With HSE06 ΔSCF on r2SCAN+rVV10 geometries, we obtain for a surface Ga atom (bonded to 3 N, and to P of the adsorbate; 0.1 Å below the adsorbate-free surface's top heavy atom) beside intact adsorbed PH3 on bare GaN(10-10) surface (adsorbate coverage of 1.01 per nm²) (remark: its lab check passed, but had no case like this; its calibration, in a metal, may not carry over) a Ga 2p3/2 binding energy (referenced to the vacuum level of the adsorbate-free surface, calibrated to one measured line) of 1121.95 eV.